crystal & system & method & remark & result \\
\hline
amorphous Al2O3 with 7.2 OH per nm² & Si atom (bonded to 3 H and N) of intact adsorbed SiH3(NEt2), coverage 0.90 per nm² & r2SCAN ΔSCF on r2SCAN+rVV10 geometries & not checked against measurements; one small patch, and a learned potential made the glass; the surface is metastable, as it has a lower form & core-level Si 2p3/2 binding-energy shift (relative to Si bonded to 3 H and N in gaseous SiH3(NEt2)) 0.22 eV; initial-state part of the Si 2p3/2 shift (relative to Si bonded to 3 H and N in gaseous SiH3(NEt2)) 1.22 eV; final-state (screening) part of the Si 2p3/2 shift (relative to Si bonded to 3 H and N in gaseous SiH3(NEt2)) -1.00 eV \\
clean Ru(0001) & Si atom (in H3NSi3; bonded to H and N, and to 2 Ru of the surface; one of 2 alike) of reacted trisilylamine (split into H6NSi3 (on Ru) and 3 × H (on Ru)), 0.99 nm⁻² coverage & r2SCAN ΔSCF on r2SCAN+rVV10 geometries & not checked against measurements; other products may be lower & Si 2p3/2 binding energy shift relative to Si bonded to 3 H and N in gas-phase SiH$_{3}$(NSi$_{2}$H$_{6}$), with the work function of the adsorbate-free surface added -2.15 eV; initial-state part of the Si 2p3/2 shift (relative to Si bonded to 3 H and N in gaseous SiH3(NSi2H6), after adding the adsorbate-free surface's work function) 1.06 eV; final-state (screening) part of the Si 2p3/2 shift (relative to Si bonded to 3 H and N in gaseous SiH3(NSi2H6), after adding the adsorbate-free surface's work function) -3.21 eV \\